Calculated properties

Within r2SCAN+rVV10 with HSE06 band edges, a Mn<sub>Cu</sub> center in CuTiPSe<sub>5</sub> in P-1 (2i site at (0.45, 0.73, 0.86), under the growth conditions most favorable for the defect) (remark: further charges may be stable) is found to have a defect formation energy ΔH<sub>D</sub>,q (q = 0, E<sub>F</sub> = E<sub>V</sub>) of 1.22 eV.

A La<sub>Ba</sub> center in norsethite BaMg(CO<sub>3</sub>)<sub>2</sub> in R-3c (growth conditions giving the lowest defect formation energy) was studied in r2SCAN with HSE06 band edges (remark: further charges may be stable), where its defect formation energy ΔH<sub>D</sub>,q (q = +1, E<sub>F</sub> = E<sub>V</sub>) equals -2.20 eV, its defect formation energy ΔH<sub>D</sub>,q (q = 0, E<sub>F</sub> = E<sub>V</sub>) equals 2.60 eV, its defect formation energy ΔH<sub>D</sub>,q (q = -1, E<sub>F</sub> = E<sub>V</sub>) equals 7.28 eV, its defect formation energy ΔH<sub>D</sub>,q (q = -2, E<sub>F</sub> = E<sub>V</sub>) equals 13.10 eV and its defect formation energy ΔH<sub>D</sub>,q (q = -3, E<sub>F</sub> = E<sub>V</sub>) equals 18.82 eV.

V on Mo's site in Bi14Mo5O36 in C2 (site 4c at 0.16 0.52 0.9, in the growth that favours it most) was studied in r2SCAN with HSE06 band edges (remark: further charges may be stable), where its defect formation energy ΔH<sub>D</sub>,q (q = +2, E<sub>F</sub> = E<sub>V</sub>) equals 0.25 eV and its defect formation energy ΔH<sub>D</sub>,q (q = -1, E<sub>F</sub> = E<sub>V</sub>) equals 2.03 eV.

Within r2SCAN with HSE06 band edges, Cr on Ge's site in CaGeO3 in I41/a (site 4a at 0 0.25 0.12, in the growth that favours it most) (remark: further charges may be stable) is found to have a defect formation energy ΔH<sub>D</sub>,q (q = +1, E<sub>F</sub> = E<sub>V</sub>) of -1.84 eV and a defect formation energy ΔH<sub>D</sub>,q (q = 0, E<sub>F</sub> = E<sub>V</sub>) of 1.06 eV.

O on F's site in Ba2InO3F in P4/nmm (in the growth that favours it most) was studied in r2SCAN with HSE06 band edges, where its defect formation energy ΔH<sub>D</sub>,q (q = 0, E<sub>F</sub> = E<sub>V</sub>) equals 0.50 eV.

A Mg<sub>Cu</sub> center in Cu<sub>3</sub>NbSe<sub>2</sub>S<sub>2</sub> in Cmm2 (Wyckoff position 4c at (0.25, 0.25, 0.48), growth conditions giving the defect its lowest formation energy) was studied in r2SCAN with HSE06 band edges (remark: further charges may be stable), where its defect formation energy ΔH<sub>D</sub>,q (q = -1, E<sub>F</sub> = E<sub>V</sub>) equals 4.36 eV.

Within r2SCAN+rVV10 with HSE06 band edges, interstitial Sb in CuAu-ordered Ga2SbAs in P-4m2 (in the growth that favours it most) is found to have a defect formation energy ΔH<sub>D</sub>,q (q = +1, E<sub>F</sub> = E<sub>V</sub>) of 2.72 eV, a defect formation energy ΔH<sub>D</sub>,q (q = 0, E<sub>F</sub> = E<sub>V</sub>) of 3.05 eV and a defect formation energy ΔH<sub>D</sub>,q (q = -1, E<sub>F</sub> = E<sub>V</sub>) of 3.41 eV.

A La<sub>Ba</sub> center in BaSi<sub>2</sub>O<sub>5</sub> in Pnma (growth conditions giving the lowest defect formation energy) was studied in r2SCAN with HSE06 band edges (remark: further charges may be stable), where its defect formation energy ΔH<sub>D</sub>,q (q = +1, E<sub>F</sub> = E<sub>V</sub>) equals -3.83 eV.

V on Bi's site in tetragonal zircon BiVO4 in I41/amd (in the growth that favours it most) was studied in r2SCAN with HSE06 band edges, where its defect formation energy ΔH<sub>D</sub>,q (q = +2, E<sub>F</sub> = E<sub>V</sub>) equals -1.67 eV, its defect formation energy ΔH<sub>D</sub>,q (q = +1, E<sub>F</sub> = E<sub>V</sub>) equals -0.24 eV, its defect formation energy ΔH<sub>D</sub>,q (q = 0, E<sub>F</sub> = E<sub>V</sub>) equals 1.71 eV and its defect formation energy ΔH<sub>D</sub>,q (q = -1, E<sub>F</sub> = E<sub>V</sub>) equals 4.49 eV.

Ti on Ta's site in Li8TaNb7O24 in R3 (in the growth that favours it most) was studied in r2SCAN with HSE06 band edges (remark: further charges may be stable), where its defect formation energy ΔH<sub>D</sub>,q (q = +3, E<sub>F</sub> = E<sub>V</sub>) equals -1.94 eV and its defect formation energy ΔH<sub>D</sub>,q (q = +2, E<sub>F</sub> = E<sub>V</sub>) equals -0.83 eV.

Mn on Sn's site in Sr2SnS4 in Ama2 (in the growth that favours it most) was studied in r2SCAN+rVV10 with HSE06 band edges (remark: further charges may be stable), where its defect formation energy ΔH<sub>D</sub>,q (q = +3, E<sub>F</sub> = E<sub>V</sub>) equals 0.65 eV, its defect formation energy ΔH<sub>D</sub>,q (q = +2, E<sub>F</sub> = E<sub>V</sub>) equals 0.08 eV, its defect formation energy ΔH<sub>D</sub>,q (q = +1, E<sub>F</sub> = E<sub>V</sub>) equals 0.03 eV and its defect formation energy ΔH<sub>D</sub>,q (q = 0, E<sub>F</sub> = E<sub>V</sub>) equals 1.39 eV.

Within r2SCAN with HSE06 band edges, a W<sub>Sb</sub> center in double perovskite Ba<sub>2</sub>YSbO<sub>6</sub> (growth conditions giving the lowest defect formation energy) (remark: further charges may be stable) is found to have a defect formation energy ΔH<sub>D</sub>,q (q = +1, E<sub>F</sub> = E<sub>V</sub>) of -3.32 eV, a defect formation energy ΔH<sub>D</sub>,q (q = 0, E<sub>F</sub> = E<sub>V</sub>) of 0.78 eV and a defect formation energy ΔH<sub>D</sub>,q (q = -1, E<sub>F</sub> = E<sub>V</sub>) of 5.39 eV.

Within r2SCAN with HSE06 band edges, a Cr<sub>Ge</sub> center in β-Ge<sub>3</sub>N<sub>4</sub> in P6<sub>3</sub>/m (atomic chemical potentials pinned by the products of host decomposition) is found to have a defect formation energy ΔH<sub>D</sub>,q (q = +2, E<sub>F</sub> = E<sub>V</sub>) of -0.03 eV and a defect formation energy ΔH<sub>D</sub>,q (q = +1, E<sub>F</sub> = E<sub>V</sub>) of 0.19 eV.

Within r2SCAN with HSE06 band edges, Sb on Sn's site in Sn3GeO8 in Immm (site 2a at 0 0 0, in the growth that favours it most) (remark: further charges may be stable) is found to have a defect formation energy ΔH<sub>D</sub>,q (q = 0, E<sub>F</sub> = E<sub>V</sub>) of 0.14 eV.

Within r2SCAN+rVV10 with HSE06 band edges, a Sr<sub>Mo</sub> center in molybdenite (MoS<sub>2</sub>) in P6<sub>3</sub>/mmc (growth conditions giving the lowest defect formation energy) is found to have a defect formation energy ΔH<sub>D</sub>,q (q = -2, E<sub>F</sub> = E<sub>V</sub>) of 7.30 eV.

Within r2SCAN with HSE06 band edges, Co on Mg's site in MgZn7O8 in Cm (in the growth that favours it most) is found to have a defect formation energy ΔH<sub>D</sub>,q (q = 0, E<sub>F</sub> = E<sub>V</sub>) of 0.12 eV.